Computed values

tetragonal (P42/nmc) Hf0.5Zr0.5O2 with Y on 9.38% of the cation sites and P on 9.38% of the cation sites, stress-free, one quasi-random Hf13Zr13Y3P3O64 cell by r2SCAN+rVV10 (remark: not checked against measurements; the tetragonal cell is distorted, and is tetragonal only on average) => Hill bulk modulus, B$_{H}$ 183 GPa, shear modulus G (VRH) 30 GPa
polar orthorhombic (Pca21) ZrO2 with Sm on 6.25% of the cation sites and compensating vacancies on 1.56% of the O sites, stress-free, one quasi-random Zr30Sm2O63 cell by r2SCAN+rVV10 (remark: not checked against measurements) => Hill bulk modulus, B$_{H}$ 201 GPa, shear modulus G (VRH) 98 GPa
polar orthorhombic (space group No. 29) ZrO$_{2}$ with Y on 6.25% of cation sites, compensating V_O on 1.56% and uncompensated V_O on 3.12% of O sites, fully relaxed Zr$_{30}$Y$_{2}$O$_{61}$ supercell, one special quasi-random structure by DFT (PBEsol) (remark: not checked against measurements) => Hill bulk modulus, B$_{H}$ 195 GPa, shear modulus G (VRH) 92 GPa
HfO$_{2}$ (polar orthorhombic, No. 29) doped with La and Nb on 3.12% and 3.12% of the cation sites respectively, fully relaxed Hf$_{30}$LaNbO$_{64}$ supercell, one special quasi-random structure by DFT-LDA (remark: not checked against measurements) => Hill bulk modulus, B$_{H}$ 231 GPa, shear modulus G (VRH) 115 GPa
tetragonal (P42/nmc) Hf0.5Zr0.5O2 with Sc on 12.5% of the cation sites and Ta on 12.5% of the cation sites, stress-free, one quasi-random Hf12Zr12Sc4Ta4O64 cell by r2SCAN+rVV10 (remark: not checked against measurements) => Hill bulk modulus, B$_{H}$ 152 GPa, shear modulus G (VRH) 51 GPa
Ce-doped t-Hf$_{0.5}$Zr$_{0.5}$O$_{2}$ (P42/nmc, 12.5% Ce on cation sites), fully relaxed Hf$_{14}$Zr$_{14}$Ce$_{4}$O$_{64}$ supercell, one special quasi-random structure by r2SCAN+rVV10 (remark: not checked against measurements) => Hill bulk modulus, B$_{H}$ 191 GPa, shear modulus G (VRH) 69 GPa
monoclinic P21/c ZrO$_{2}$ doped with 3.12% Si on the cation sites, fully relaxed Zr$_{31}$SiO$_{64}$ supercell, one special quasi-random structure by r2SCAN+rVV10 (remark: not checked against measurements) => Hill bulk modulus, B$_{H}$ 198 GPa, shear modulus G (VRH) 83 GPa
ZrO$_{2}$ (Pca2₁) doped with Ti at 18.8% of the cation sublattice, fully relaxed Zr$_{26}$Ti$_{6}$O$_{64}$ supercell, one special quasi-random structure by DFT (PBEsol) (remark: not checked against measurements; uncertain, as one strain is very soft) => Hill bulk modulus, B$_{H}$ 129 GPa, shear modulus G (VRH) 86 GPa